Within r²SCAN, Tl2AlF5(100) (Cmcm) (outermost layer half a plane of Tl, subsurface F) is found to have an outward displacement of the outermost Tl atoms relative to the slab centre of -0.12 Å.

A N-on-Si substitution (N_Si) in Ba2Si (Pnma) was studied in HSE06 (remark: further charges may be stable), where its (0/+) charge transition level above the VBM equals 0.30 eV and its (0/+) charge transition level below the CBM equals 0.00 eV.

Y4C3(100) (I-43d) (outermost layer half a plane of C, subsurface 2 Y, from the bulk band edges) was studied in HSE06, where its electron affinity equals 2.23 eV.

Within r²SCAN, Zr in dilute solid solution in NbRuP (Pnma) (remark: it replaces Nb; with a chemical potential of -1.52 eV for the replaced atom) is found to have an impurity solution energy relative to its pure element of -2.39 eV.

A C-on-O substitution paired with a Si-on-Hf substitution (C_O–Si_Hf) in monoclinic HfO2 (P21/c) was studied in HSE06 (remark: C_O–Si_Hf(+6) has rearranged away from the named sites; C_O–Si_Hf(+6) may not be converged), where its metastable (5+/6+) charge transition level above the VBM equals 2.69 eV and its metastable (5+/6+) charge transition level below the CBM equals 3.00 eV.

The (310) surface of Mn2Ga5 (P4/mbm) (ending in Ga over Mn) was studied in r²SCAN, where its E_vac − EF equals 4.36 eV.

A Sb antisite on the P site (Sb_P) in CdSnSbP (Cc) (in the growth that favours it most) was studied in r²SCAN+rVV10 with HSE06 band edges, where its formation energy at the VBM for charge state +1 equals 0.40 eV and its formation energy at the VBM for charge state 0 equals 0.12 eV.

Within r²SCAN with HSE06 band edges, a C-on-O substitution (C_O) in Ba2Ga6O11 (Pnnm) (site 8h at 0.14 0.95 0.16) (remark: further charges may be stable) is found to have a (2-/-) charge transition level above the VBM of 4.04 eV and a (2-/-) charge transition level below the CBM of 0.50 eV.

Within r²SCAN with HSE06 band edges, a Sn-on-As substitution (Sn_As) in CaGa2As2 (P63/mmc) (in the growth that favours it most) is found to have a formation energy at the VBM for charge state 0 of 0.56 eV and a formation energy at the VBM for charge state -1 of 0.57 eV.

The (110) surface of LaMnSbO (P4/nmm) (ending in half a plane of MnO over LaSb) was studied in r²SCAN, where its half the trace of the surface stress tensor (tensile positive) equals 0.4 N/m.

Within HSE06, Zn4P6N12S(100) (I-43m) (outermost layer half a plane of P, subsurface 2 Zn, from the bulk band edges) is found to have an electron affinity of 1.44 eV.

Within r²SCAN with HSE06 band edges, a C-on-O substitution (C_O) in CaP2O6 (Cc) (site 4a at 0.11 0.1 0.54) is found to have a ZPL for capture of a valence-band hole (initial charge state -1) of 3.97 eV, a lattice reorganization energy λ (h⁺ capture, initial q = -1) of 2.26 eV, an average phonon energy ⟨ħω⟩ for hole trapping at a defect of charge -1 of 52 meV, a S (Huang–Rhys, lower bound) for h⁺ capture at q = -1 of 43.2, a crossing-point barrier for nonradiative multiphonon hole capture by the center in charge state -1 of 0.32 eV and an Eem (radiative h⁺ capture, initial charge -1) of 1.70 eV.

La4MnOS6(10-10) (P63mc) (outermost layer half a plane of Mn, subsurface S) was studied in r²SCAN, where its local moment on the manganese atoms nearest the surface equals 4.02 μB.

Ba2La2Se5(001) (Cmce) (outermost layer half a plane of Ba2Se, subsurface LaSe2) was studied in r²SCAN+rVV10, where its surface energy σ equals 0.71 J m⁻².

Within r²SCAN+U, the (010) surface of CeNbO4 (C2/c) (ending in 2 O over Ce) is found to have a surface energy σ of 0.68 J m⁻².

SrTiO3(10-14) (R-3c) (outermost layer O, subsurface SrTiO) was studied in r²SCAN, where its half the trace of the surface stress tensor (tensile positive) equals -0.1 N/m.